| formula | space group | case | method | remark | m_e* [m_0] | experimental value |
|---|---|---|---|---|---|---|
| HfMo2Se8 | P-3m1 | - | LDA | doubtful: the gap is so narrow that the bands may be inverted | 0.57 | - |
| Ga3AlTeSe3 | P3m1 | at 2 GPa | HSE06+D3 | - | 0.41 | - |
| C2HCl5 | Pnma | at 0.5 GPa | r2SCAN+D4 | - | 1.86 | - |
| β-silicon nitride | - | uniaxial [0001] strain of -1.6% | r2SCAN+rVV10 | - | 0.68 | Si3N4 (amorphous): electron mass = 0.5 m_e (film, approximate value) |
| S4Se2Sn3 | - | ultrathin sheet, biaxial in-plane strain ε = +1.5% | PBEsol | doubtful | 0.36 | - |
| Cd5S5SeSn | Cm | cell parameters taken from Cd5ZnS5Se | PBEsol | - | 0.42 | - |
| O10Sn3Sr4 | I4/mmm | - | r2SCAN+rVV10 | - | 0.32 | - |
| carbon diselenide | P4_2/mnm | - | rev-vdW-DF2 | doubtful | 1.06 | - |
| MgGa2HfN4 | P2/m | - | HSE06 | - | 0.43 | - |
| BGaN2 | P-4m2 | - | SCAN | - | 0.45 | - |
| AlGa2N4Sc | Pm | - | GLLB-SC | - | 0.29 | - |
| demicheleite-(Br) (bismuth sulfobromide) | Pnma | ε_biax = +3.6% in the (010) plane, all other strains zero | r2SCAN+D3(BJ) | - | 0.44 | - |
| BeCd4S5 | I-4m2 | - | PBEsol | - | 0.16 | - |
| Be5Hg3S7Se | P3m1 | - | GLLB-SC | - | 0.31 | - |
| germanium monoxide | Cmce | - | rev-vdW-DF2 | - | 0.39 | - |
| Cl10H6Pb4Si4 | P-1 | uniaxial [100] strain of -2.4% | GLLB-SC | - | 1.10 | - |